First-principles data

Q: What does r2SCAN+U give for RaCe2VO5 in Immm?
A: The largest magnetic moment from the spin density integrated over an atomic sphere is 1.95 μB.

Q: What does r2SCAN+rVV10 give for Pt2RhO6 in C2/m?
A: The largest magnetic moment from the spin density integrated over an atomic sphere is 0.32 μB.

Task: estimate the r2SCAN result for Mg2ScTi3S8 in R-3m.
Answer: largest magnetic moment from the spin density integrated over an atomic sphere 0.79 μB

Task: estimate the r2SCAN+U result for KCr5O8 in C2/m.
Answer: largest magnetic moment from the spin density integrated over an atomic sphere 2.41 μB

Task: estimate the r2SCAN result for Ce2Ni3Si5 in Ibam.
Answer: largest magnetic moment from the spin density integrated over an atomic sphere 0.73 μB and energy of the most stable non-altermagnetic spin configuration with respect to the most stable altermagnetic one -4.8 meV per magnetic atom

Task: estimate the r2SCAN result for NiPdAu2 in P4/mmm.
Answer: largest magnetic moment from the spin density integrated over an atomic sphere 0.79 μB

Q: What does r2SCAN give for YMg6Ti in P4/mmm?
A: The largest magnetic moment from the spin density integrated over an atomic sphere is 1.84 μB.

Q: What does r2SCAN+U give for Ba2VO4 in P2_1/c?
A: The largest magnetic moment from the spin density integrated over an atomic sphere is 0.69 μB and the energy of the most stable non-altermagnetic spin configuration with respect to the most stable altermagnetic one is -1.4 meV per magnetic atom.